Computed values

| Crystal | System | Functional | Remark | Segregation energy E_seg (zero: solute substituting in bulk Al3Sc, negative: bound) [eV] |
|---|---|---|---|---|
| Ta on the Al sublattice at the Σ5 (310)[001] symmetric tilt GB of Cu3Au-type Al3Sc | substituting on the most open Al site, one solute atom per 1.06 nm² | r2SCAN | not checked against measurements | 0.10 |